Task: estimate the DFT-PBEsol result for the (001) surface of ZrS2 (P21/c) (6.2 Å film).
Answer: calculated smallest valence-to-conduction band gap at the same k-point 1.212 eV

Q: What does DFT-PBEsol give for ordered Mg0.5Hg0.5Se0.5Te0.5 (11-20) (R3m, #160) (film 4.4 angstroms in thickness)?
A: The E_vac − E_CBM is 3.56 eV.

Q: What does DFT-PBE give for Au substituting for Zn in Cu4Zn (I4/m) (25% Au)?
A: The unit-cell edge length a is 5.842 Å, the unit-cell edge length c is 3.697 Å, the mean dopant-site bond length (CN = 12) is 2.654 Å and the volume change per atom is 1.788 %.

Task: estimate the DFT-PBEsol result for the (11-20) surface of HgZnSeTe (R3m) (6.5 Å film).
Answer: average distance from each atom to its closest neighbor 2.498 Å, z_max − z_min of the slab's atomic positions 4.665 Å and minimum interatomic distance 2.374 Å

Q: What does r²SCAN+D3(BJ) give for the neutral point defect Bi_Sb in BiSbTe3 (C2/m, #12) (30-atom host supercell, chemical potentials taken from the elemental phases) (remark: doubtful: it includes the strain energy of another functional's geometry)?
A: The ΔEf is -0.31 eV.

Task: estimate the SevenNet-0 (machine-learned potential) result for NiPdCoMn (Pmm2, #25).
Answer: wavenumber of the lowest-lying optical phonon at the Brillouin zone centre (negative if imaginary) 64.03 cm^-1

Q: What does DFT-PBEsol give for the neutral point defect F_i in MoHfLi2O6 (R3, #146) (40 atoms/cell)?
A: The calculated width of the largest electronic gap close to EF is 0.898 eV and the calculated highest occupied to lowest unoccupied eigenvalue gap is 0.898 eV.

Q: What does DFT-PBEsol give for the (100) surface of LiGaO2 (Pna21) (8.1 Å film)?
A: The E_vac − E_CBM is 3.77 eV.